Simulation summary

[optB88-vdW//rev-vdW-DF2] the reaction RuO3(OH)* → RuO3* + OH* on Ru(10-11) (remark: this method puts whole depositions too far uphill; a bond is so stretched that an adsorbate may be little more than its pieces): ΔE_r (each adsorbed species calculated separately) = -0.07 eV
[PBEsol ΔSCF on r2SCAN+rVV10 geometries] Si(100)-(2×1), with one F on each dimer atom, Si atom (in C3H9Si; bonded to 3 C, and to F of the surface) of reacted SiHMe3 (split into C3H9FSi (with F from the slab, with no bond to the surface) and H (on Si)), coverage 0.85 per nm² (remark: not checked against measurements; other products may be lower): core-level Si 2p3/2 binding-energy shift (relative to Si bonded to H and 3 C in gaseous SiHMe3) = 1.00 eV
[a mean-field microkinetic model on RPBE//rev-vdW-DF2 (worse than guessing on published processes)] Ni2Si thermal ALD recipe (first pulse: Ni(CH2CHCH2)2, second pulse: Si2H6, substrate: Ni-terminated δ-Ni2Si(100), axis convention: b < a < c), doses: 10 Pa for 2 s then 100 Pa for 10 s, with 5 s purges (remark: this model missed its lab check; growth from the precursor alone may be false; the precursor already loosens a ligand as it lands; the model has no sink for the precursor's carbon, so any that stays limits growth; saturation is unsure, as dense layers rebuild the surface; unlimited, CVD-like growth from an endless supply of gas, off the film's composition, with solid C favoured): net Ni loading per cycle at T = 400 °C = 40 atoms/nm², net Si loading per cycle at T = 400 °C = 81 atoms/nm²
[harmonic transition-state theory on RPBE//rev-vdW-DF2] reaction Ir(chd)* + O* → Ir* + cyclo[CH(O)CHCH2CH2CHCH]* on Ir(111), chd: 1,3-cyclohexadiene (remark: the saddle is only one stage's, and another may be higher; a much lower path may exist; DFT didn't follow the whole path): base-10 logarithm of the per-site forward rate constant in s⁻¹ at 200 °C and unit coverages = -20.1, base-10 logarithm of the per-site forward rate constant in s⁻¹ at 300 °C and unit coverages = -14.6, base-10 logarithm of the per-site forward rate constant in s⁻¹ at 400 °C and unit coverages = -10.8, log10 of the backward rate constant in site⁻¹ s⁻¹ at 300 °C and unit coverages = 3.1
[scalar-relativistic CCSD(T)] isolated neutral Si–V diatomic system, lowest-energy state found, with respect to the isolated atoms (remark: not checked against measurements): interaction energy at a separation of 0.15 Å = 11083.5 eV, interaction energy at a separation of 0.2 Å = 6337.7 eV, interaction energy at a separation of 0.25 Å = 4024.6 eV, interaction energy at a separation of 0.3 Å = 2739.8 eV, interaction energy at a separation of 0.35 Å = 1863.9 eV, interaction energy at a separation of 0.4 Å = 1302.1 eV
[harmonic transition-state theory on rev-vdW-DF2] Ti(C2H5)I3(ads) → Ti(C2H4)I3(ads) + H(ads) on Al-terminated Al3Ti(110) (remark: this method missed its lab check on barriers; further bonds break past the saddle): decadic logarithm of the forward rate coefficient in s⁻¹ at 200 °C = 4.7, decadic logarithm of the forward rate coefficient in s⁻¹ at 300 °C = 6.2, decadic logarithm of the forward rate coefficient in s⁻¹ at 400 °C = 7.3, log10 of the backward rate constant in site⁻¹ s⁻¹ at 300 °C and unit coverages = 8.7
[r²SCAN] amorphous InGaZnO4 (cooled at 3 K/ps), nearest metal to an H on metal at interstitial H (charge -1) (remark: such values missed their lab check; a learned potential made the glass; some sites include a lasting rearrangement of the glass; most sites probably have a lower form): gallium-71 quadrupolar coupling magnitude C_Q averaged across 6 sites where the atom is gallium = 14.4 MHz, smallest magnitude of the ⁷¹Ga quadrupole coupling constant C_Q over 6 sites where the metal is Ga = 7.1 MHz, ⁷¹Ga nuclear quadrupole coupling constant C_Q (largest absolute value, 6 sites with Ga in that position) = 26.9 MHz, site-to-site variation (1σ) in the magnitude of the ⁷¹Ga nuclear quadrupole coupling constant C_Q among 6 gallium sites = 7.8 MHz
[DD-r2SCAN] corundum (Al2O3), Al-site Fe, net magnetization 3 μB (q = +2), 2 μB (q = +1) (remark: such values missed their lab check): emission FWHM at 0 K for electron capture in charge state +2 = 0.67 eV
[optB88-vdW//r2SCAN+rVV10] bare Mo(110) slab, MoO2Cl2 adsorbed on a full inhibitor layer of methanesulfonic acid (bound by MeSO3H → CH3SO3* + ½ H2; 5.9 per nm²), 1.54 nm² supercell (remark: not checked against measurements): adsorption energy for molecular (undissociated) adsorption, negative if favourable = -0.96 eV
[r2SCAN on r2SCAN+rVV10 geometries] freestanding (111)-oriented monoclinic Hf0.5Zr0.5O2 (P21/c) thin film with a thickness of 10 cation layers, plane-by-plane Hf/Zr ordering, uncovered surfaces (remark: not checked against measurements): γ_surf (mean of both faces) = 1.41 J/m², relative energy ΔE referenced to monoclinic P21/c bulk = 215.3 meV per cation, absolute vacuum-level difference between the two surfaces = 0.05 eV
[HSE06] low quartz (SiO2), O-site vacancy paired with an O-site vacancy, charge -1, spin 1/2, about C2 symmetry, nucleus: O with 2 Si at 1.62 Å, 6.03 Å from the atom with the most spin, mean of 2 alike: isotropic hyperfine interaction with the oxygen-17 nucleus = -4.01 MHz, anisotropic ¹⁷O hyperfine coupling constant b (A∥ = a + 2b) = -0.15 MHz, e²qQ/h for ¹⁷O = -5.56 MHz, quadrupole asymmetry parameter = 0.16, ∫(ρ↑ − ρ↓) dV over the atom's Voronoi cell = 0.002 electrons
[HSE06 on r2SCAN geometries] In-Zn-O in the amorphous phase (In:Zn at. ratio 1:1), O atom (bonded to 3 In; 2.83 Å from the defect) at interstitial H (charge -1; as a hydroxyl; nearest metals Zn at 2.4 Å, Zn at 2.5 Å, In at 2.5 Å, In at 2.6 Å and In at 2.7 Å) (remark: such values missed their lab check; a learned potential made the glass; it may ionize in a larger cell; metals trap two of the electrons, and in HSE06 such forms are almost never as stable as charge +1; includes a lasting rearrangement of the glass): oxygen-17 quadrupolar coupling C_Q = 4.89 MHz